crystal, system, functional, remark, result
amorphous In-Zn oxide (In:Zn = 2:1), "In atom (bonded to 6 O at 2.07 to 2.46 Å), defect-free, quenched sample 7", r2SCAN meta-GGA, "such values missed their lab check, which had only other elements; a learned potential made the glass; the sign means little, as η is near 1", nuclear quadrupole interaction constant C_Q(¹¹⁵In) 299 MHz; asymmetry parameter η of the electric field gradient tensor 0.99
non-crystalline In–Ga–Zn oxide with [In]:[Ga]:[Zn] = 5:1:6, "In atom (bonded to 6 O; 3.74 Å from the defect) at an O vacancy holding one H (charge -1; as H on metal; the missing O was bonded to 4 In; nearest metals In at 1.5 Å, In at 2.1 Å, In at 2.2 Å, In at 2.5 Å and Zn at 3.7 Å)", HSE06 on r2SCAN geometries, "such values missed their lab check, which had only other elements; a learned potential made the glass; it may ionize in a larger cell; metals trap two of the electrons, and in HSE06 such forms are almost never as stable as charge +1", nuclear quadrupole interaction constant C_Q(¹¹⁵In) 270 MHz
amorphous In-Ga oxide (In:Ga = 2:1), "In atom (bonded to 6 O; 3.74 Å from the defect) at an O vacancy (charge +2; the missing O was bonded to 1 In and 2 Ga; nearest metals Ga at 2.6 Å, In at 2.7 Å, In at 2.9 Å, Ga at 2.9 Å and Ga at 3.5 Å)", LAK on r2SCAN geometries, "such values missed their lab check, which had only other elements; a learned potential made the glass; includes a lasting rearrangement of the glass", nuclear quadrupole interaction constant C_Q(¹¹⁵In) 155 MHz
amorphous In2O3, "In atom (bonded to 6 O; 3.80 Å from the defect) at an O vacancy (charge 0; the missing O was bonded to 4 In; nearest metals In at 1.7 Å, In at 2.2 Å, In at 2.3 Å, In at 2.6 Å and In at 3.8 Å)", r2SCAN meta-GGA, "such values missed their lab check, which had only other elements; a learned potential made the glass; it may ionize in a larger cell; includes a lasting rearrangement of the glass", nuclear quadrupole interaction constant C_Q(¹¹⁵In) 157 MHz; asymmetry parameter η of the electric field gradient tensor 0.68
"indium gallium oxide (amorphous, 1 In per 2 Ga)", "In atom (bonded to 5 O; 3.94 Å from the defect) at interstitial H (charge +1; as a hydroxyl; nearest metals Ga at 2.3 Å, Ga at 2.4 Å, In at 2.8 Å, Ga at 3.0 Å and Ga at 3.0 Å)", LAK on r2SCAN geometries, "such values missed their lab check, which had only other elements; a learned potential made the glass; the sign means little, as η is near 1", nuclear quadrupole interaction constant C_Q(¹¹⁵In) -260 MHz
non-crystalline In–Ga–Zn oxide with [In]:[Ga]:[Zn] = 4:1:1, "In atom (bonded to 6 O at 2.14 to 2.25 Å), pristine structure from quench run 5", HSE06 on r2SCAN geometries, "such values missed their lab check, which had only other elements; a learned potential made the glass", nuclear quadrupole interaction constant C_Q(¹¹⁵In) 162 MHz
amorphous In-Ga-Zn oxide (In:Ga:Zn = 5:1:3), "In atom (bonded to 5 O at 2.05 to 2.21 Å), defect-free, quenched sample 6", r2SCAN meta-GGA, "such values missed their lab check, which had only other elements; a learned potential made the glass", nuclear quadrupole interaction constant C_Q(¹¹⁵In) -178 MHz; asymmetry parameter η of the electric field gradient tensor 0.62
non-crystalline In–Ga–Zn oxide with [In]:[Ga]:[Zn] = 2:1:1, "In atom (bonded to 4 O; to 5 O without the defect; 2.68 Å from the defect) at an O vacancy (charge +2; the missing O was bonded to 2 In, 1 Ga and 1 Zn; nearest metals In at 2.1 Å, Ga at 2.4 Å, In at 2.7 Å, Zn at 2.7 Å and In at 3.5 Å)", HSE06 on r2SCAN geometries, "such values missed their lab check, which had only other elements; a learned potential made the glass", nuclear quadrupole interaction constant C_Q(¹¹⁵In) 299 MHz
"indium zinc oxide (amorphous, 5 In per 1 Zn)", "In atom (bonded to 5 O; 2.44 Å from the defect) at interstitial H (charge +1; as a hydroxyl; nearest metals In at 2.4 Å, In at 2.6 Å, Zn at 2.8 Å, In at 2.8 Å and In at 2.8 Å)", LAK on r2SCAN geometries, "such values missed their lab check, which had only other elements; a learned potential made the glass", nuclear quadrupole interaction constant C_Q(¹¹⁵In) 196 MHz
non-crystalline In–Ga–Zn oxide with [In]:[Ga]:[Zn] = 10:1:1, "In atom (bonded to 5 O; 3.57 Å from the defect) at an O vacancy (charge +2; the missing O was bonded to 2 In and 1 Zn; nearest metals In at 2.4 Å, Zn at 2.5 Å, In at 2.6 Å, In at 3.3 Å and In at 3.6 Å)", LAK on r2SCAN geometries, "such values missed their lab check, which had only other elements; a learned potential made the glass; the structure isn't a minimum in HSE06; includes a lasting rearrangement of the glass", nuclear quadrupole interaction constant C_Q(¹¹⁵In) -242 MHz
amorphous In-Ga oxide (In:Ga = 1:1), "In atom (bonded to 5 O; 2.67 Å from the defect) at an O vacancy (charge +2; the missing O was bonded to 3 In; nearest metals In at 2.7 Å, In at 2.7 Å, Ga at 2.8 Å, In at 2.9 Å and In at 3.2 Å)", LAK on r2SCAN geometries, "such values missed their lab check, which had only other elements; a learned potential made the glass", nuclear quadrupole interaction constant C_Q(¹¹⁵In) -195 MHz
amorphous In-Ga-Zn oxide (In:Ga:Zn = 1:4:1), "In atom (bonded to 5 O at 2.11 to 2.23 Å), defect-free, quenched sample 4", HSE06 on r2SCAN geometries, "such values missed their lab check, which had only other elements; a learned potential made the glass", nuclear quadrupole interaction constant C_Q(¹¹⁵In) -158 MHz
"indium zinc oxide (amorphous, 1 In per 2 Zn)", "In atom (bonded to 6 O at 2.09 to 2.36 Å), pristine structure from quench run 5", HSE06 on r2SCAN geometries, "such values missed their lab check, which had only other elements; a learned potential made the glass; the sign means little, as η is near 1", nuclear quadrupole interaction constant C_Q(¹¹⁵In) 247 MHz
non-crystalline In–Ga–Zn oxide with [In]:[Ga]:[Zn] = 3:1:2, "In atom (with a share of the trapped electrons; neighbours O at 2.14, 2.14, 2.23, 2.56 and 2.62 Å; nearest metal In at 3.05 Å; 1.74 Å from the defect) at an O vacancy with one H 2.0 Å away (charge -1; as H on metal; the missing O was bonded to 3 In; the metals nearest to the vacant site are In at 1.7 Å, In at 1.7 Å, In at 2.2 Å, Ga at 3.6 Å and Ga at 3.6 Å)", HSE06 on r2SCAN geometries, "such values missed their lab check, which had only other elements; a learned potential made the glass; metals trap two of the electrons, and in HSE06 such forms are almost never as stable as charge +1; the sign means little, as η is near 1", nuclear quadrupole interaction constant C_Q(¹¹⁵In) -218 MHz; asymmetry parameter η of the electric field gradient tensor 0.95
non-crystalline In–Ga–Zn oxide with [In]:[Ga]:[Zn] = 1:1:2, "In atom (bonded to 5 O and 1 H; to 6 O without the defect; 2.37 Å from the defect) at an O vacancy holding two H (charge +2; as one H on metal and a hydroxyl; the missing O was bonded to 2 In and 2 Zn; nearest metals Zn at 1.9 Å, In at 2.2 Å, In at 2.5 Å, Zn at 2.6 Å and Ga at 3.3 Å)", r2SCAN meta-GGA, "such values missed their lab check, which had only other elements; a learned potential made the glass", nuclear quadrupole interaction constant C_Q(¹¹⁵In) 143 MHz; asymmetry parameter η of the electric field gradient tensor 0.64
non-crystalline In–Ga–Zn oxide with [In]:[Ga]:[Zn] = 3:2:1, "In atom (bonded to 5 O; to 6 O without the defect; 3.09 Å from the defect) at interstitial H (charge -1; as a hydroxyl; nearest metals Ga at 2.3 Å, Ga at 2.5 Å, In at 2.6 Å, In at 3.1 Å and In at 3.2 Å)", HSE06 on r2SCAN geometries, "such values missed their lab check, which had only other elements; a learned potential made the glass; metals trap two of the electrons, and in HSE06 such forms are almost never as stable as charge +1; includes a lasting rearrangement of the glass", nuclear quadrupole interaction constant C_Q(¹¹⁵In) -368 MHz